DFT results

[PBE] (110)-oriented MnCoPdNi surface (Pmm2, #25), 8.5-Å-thick slab (remark: doubtful: it includes the strain energy of another functional's geometry): surface energy = 1.86 J/m²
[PBEsol] (010)-oriented Pd₂GeSi surface (Pmc2₁, #26), 6.2-Å-thick slab: surface energy = 1.76 J/m²
[PBE] (11-20)-oriented CoAgAs₄ surface (R-3m, #166), 6.3-Å-thick slab: surface energy = 0.37 J/m²
[PBEsol] (11-20)-oriented PtAu surface (P-6m2, #187), 8.3-Å-thick slab: surface energy = 1.68 J/m²
[r²SCAN] (11-20)-oriented Pb₄S₂SeTe surface (R3m, #160), 11.0-Å-thick slab (remark: doubtful: it includes the strain energy of another functional's geometry): surface energy = 0.38 J/m²
[PET-MAD-S 1.6 (machine-learned potential)] (11-20)-oriented VTaC₂ surface (R-3m, #166), 4.6-Å-thick slab: surface energy = 3.77 J/m²
[PET-OMAD-S (machine-learned potential)] (10-10)-oriented NbCrGe surface (P-62m, #189), 17.4-Å-thick slab: surface energy = 2.61 J/m²
[MACE-MPA-0 (machine-learned potential)] (001)-oriented orthorhombic NaO₄Cl surface, 7.1-Å-thick slab: surface energy = 0.15 J/m²
[PBE] Te5Se (C2), (100) surface, 5.8 Å film: surface energy = 0.34 J/m²
[LDA] (110)-oriented CsCl-type ruthenium monosilicide surface, 8.2-Å-thick slab (remark: doubtful: it includes the strain energy of another functional's geometry): surface energy = 2.06 J/m²
[PBEsol] CrTaN2 (Cm), (010) surface, 6.2 Å film (remark: not the ground state): surface energy = 1.48 J/m²
[PBE] Hf3CN2 (P-3m1), (10-10) surface, 5.6 Å film: surface energy = 2.72 J/m²
[optB88-vdW] (100)-oriented ZrTiSi₂ surface (Pmn2₁, #31), 5.6-Å-thick slab (remark: doubtful: it includes the strain energy of another functional's geometry): surface energy = 1.92 J/m²
[r²SCAN] (100)-oriented marcasite ruthenium diphosphide surface, 12.8-Å-thick slab (remark: doubtful: it includes the strain energy of another functional's geometry): surface energy = 2.63 J/m²
[PBE] FeB-type TiSi (Pnma), (010) surface, 5.4 Å film (remark: doubtful: it includes the strain energy of another functional's geometry): surface energy = 1.92 J/m²
[r²SCAN] (010)-oriented PdNiGeSi surface (P2₁/m, #11), 6.9-Å-thick slab (remark: doubtful: it includes the strain energy of another functional's geometry): surface energy = 1.52 J/m²